DFT results

We ran DD-PBE0 on N on O's site in amorphous InGaZnO4 of low density (5.53 g/cm³) (at an O site originally bonded to Ga at 1.90 Å, Zn at 2.02 Å, In at 2.11 Å, Zn at 2.12 Å) (remark: a learned potential made the glass; not checked against measurements, and a related check on crystals missed; a single hole may be bound too weakly; one site in one model) and found that its correlation energy U is -0.64 eV. When a freestanding [110]-oriented nanowire, 1.31 nm in diameter, of cobalt aluminide (Pm-3m) (48 atoms/cell, cell formula Al24Co24, 300 K, I ∥ wire axis) is calculated with DFT-PBEsol (remark: not checked against measurements; the k-mesh may miscount a channel), the G_ball (ΔEF = -0.2 eV) is 7.83 G₀, the G_ball (ΔEF = -0.1 eV) is 6.23 G₀, the G_ball (ΔEF = +0.1 eV) is 8.43 G₀ and the G_ball (ΔEF = +0.2 eV) is 8.22 G₀. When interstitial-type H defect near the boundary of non-crystalline Hf0.5Zr0.5O2 on non-crystalline SiO2 (host a-Hf0.5Zr0.5O2, depth from interface 1: 0.1 Å, bonded neighbors: 1 O at q = +1, 1 Hf at q = -1) is calculated with HISS (remark: one site in one model; a metastable level in HSE06; includes a wider rearrangement of the stack; not converged with the cell's size; the same calculation in HSE06 missed its lab check), the ε(0/-1) − E_VBM, a-Hf0.5Zr0.5O2 is 2.35 eV. We ran PBEsol + non-self-consistent spin-orbit coupling on rescaled r2SCAN geometries on a free-standing 2.32 nm thick (110) film of Ir (Fm-3m) (17 atomic layers, 300 K, current along [001]) (remark: not checked against measurements) and found that its conductance per unit width in the ballistic limit (Fermi energy shifted by -0.2 eV) is 30.2 G₀/nm, its conductance per unit width in the ballistic limit (Fermi energy shifted by -0.1 eV) is 29.6 G₀/nm, its conductance per unit width in the ballistic limit (Fermi energy shifted by +0.1 eV) is 31.2 G₀/nm and its conductance per unit width in the ballistic limit (Fermi energy shifted by +0.2 eV) is 32.0 G₀/nm. We ran CCSD(T)//PBE0-D3(BJ) on the gas-phase reaction AlEt3 → AlHEt2 + C2H4 (remark: not checked against measurements) and found that its reaction enthalpy ΔHr at T = 298 K is 115.3 kJ/mol. When the gas-phase dissociative electron attachment e⁻ + Rh(CO)(NO) → Rh(CO)⁻ + NO is calculated with PBE0-D3(BJ)//ωB97X-D3(BJ) (remark: not checked against measurements), the thermodynamic energy threshold E_thr at 0 K is 1.12 eV. When the aqueous equilibrium [Sb(HO2)(OH)5]⁻ + H2O2 ⇌ [Sb(HO2)2(OH)4]⁻ + H2O (ligand, in any protonation state: peroxide) is calculated with ωB97M-V/SMD//B3LYP-D4 with no outer waters (remark: not checked against measurements, and ωB97M-V/SMD's mean absolute error on binding constants is 8.1 log units), the log10(Keq) at T = 25 °C is -1.0 and the ΔG°_rxn(25 °C) is 5.8 kJ/mol. We ran ωB97M-V/SMD//B3LYP-D4 with no outer waters and a literature proton hydration energy on the deprotonation of [Sn(C3H4N2)(H2O)3]²⁺ in water to give [Sn(C3H4N2)(OH)(H2O)2]⁺ and H⁺ (ligand, in any protonation state: pyrazole) (remark: this method missed its lab check; the method's mean absolute error on like measurements is 4.1 log units) and found that its acid dissociation constant (pKa) at 25 °C is -2.1 and its ΔG°_rxn(25 °C) is -12.1 kJ/mol. We ran r2SCAN+rVV10 on vacancy-compensated Sc-doped Pca2₁ ZrO2, Sc on 6.25% of cation sites and vacancies on 1.56% of O sites (single-domain (001) epitaxial film at +3% in-plane biaxial strain, single Zr30Sc2O63 SQS, 1 ∥ long axis, 3 ∥ polarization defined relative to the fluorite phase) and found that its clamped-ion term e33^(0) is 0.54 C/m², its e33^int is -2.91 C/m² and its clamped-ion C33 is 391 GPa. We ran PBEsol ΔSCF on r2SCAN+rVV10 geometries on a surface Ru atom (bonded to 9 Ru, and to N of the adsorbate; 0.1 Å above the adsorbate-free surface's top heavy atom; one of 3 alike) beside intact adsorbed NO on bare Ru(0001) surface (surface coverage 0.99 nm⁻²) and found that its Ru 3d5/2 binding energy (referenced to the Fermi level, calibrated to one measured line) is 279.74 eV and its ΔBE(Ru 3d5/2) vs. the substrate peak is -0.25 eV. When the boron–xenon neutral-atom pair in isolation (state: lowest found, energy reference: free atoms) is calculated with scalar-relativistic MP2 (remark: not checked against measurements), the interaction energy at a separation of 1.2 Å is 31.35 eV, the interaction energy at a separation of 1.3 Å is 21.16 eV, the interaction energy at a separation of 1.4 Å is 14.31 eV, the interaction energy at a separation of 1.5 Å is 9.748 eV, the interaction energy at a separation of 1.6 Å is 6.712 eV and the interaction energy at a separation of 1.8 Å is 3.318 eV. When one He atom in Si4O5N2 (amorphous) (lowest-energy site in one cell, centered 2.82 Å from the nearest atom of the pristine glass, shortest contact He–O 2.83 Å) is calculated with rev-vdW-DF2 on r2SCAN+rVV10 geometries (remark: not checked against measurements; a learned potential made the glass), the insertion energy (from the gas phase, negative when bound) is -0.03 eV.